Computed values

crystal  symmetry  functional  remark  formation energy [eV per atom]  experiment
Ga2AlBP4  Cm  r2SCAN  -  -0.42  -
Ti2NbVSi4  Pmmm  PET-OMAD-S (machine-learned potential)  -  -0.50  -
W6GaAl  Pm-3  MACE-MPA-0 (machine-learned potential)  -  -0.03  -
tungsten niobium carbide WNbC₂  Pmm2  PET-MAD-S 1.6 (machine-learned potential)  -  -0.32  -
MoSeTe  P6̄m2  r2SCAN  doubtful: it includes the strain energy of another functional's geometry  -0.47  -
BaC2  P6/mmm  PBE+D3  -  1.24  BaC2 (I4/mmm): formation enthalpy -18 kcal/mol (298 K)
PtCoB2  P21/m  PBE  doubtful: it includes the strain energy of another functional's geometry  -0.11  -
tin molybdenum selenide SnMoSe₄  P2/m  r2SCAN  doubtful: it includes the strain energy of another functional's geometry  -0.38  -